* reaction WFCl4(g) + e⁻ → WFCl3⁺(g) + Cl(g) + 2e⁻: B2GP-PLYP-D3(BJ)//ωB97X-D3(BJ) (remark: not checked against measurements) thermochemical threshold energy at 0 K 11.23 eV